formula, system, theory, remark, "log10 of the backward rate constant in s⁻¹ (300 °C, per site at unit coverages)"
reaction Sc(CH3NC(CH3)NCH2)* → Sc* + CH3NC(CH3)NCH2* on Al/Sc-terminated Al3Sc(111) precovered with 12.1 N per nm², 1.16 nm² cell, harmonic transition-state theory on RPBE//rev-vdW-DF2, "the surface itself rearranges; the layer rearranges into a higher form than its reference, and a lower one may exist; the layer has a lower arrangement that the search missed; counts from the reactant's rearranged layer; the top may be too high, as its layer is in a higher form than the reactant's; may include a further rebuilding of the surface; only an estimate, as no saddle converged", -2.9
splitting of chemisorbed SiI3 into adsorbed SiI2 and an iodine adatom on Si-terminated TaSi2(10-12), -, harmonic transition-state theory on optB88-vdW//rev-vdW-DF2, the same calculation in rev-vdW-DF2 missed its lab check on barriers; the surface itself rearranges, 8.6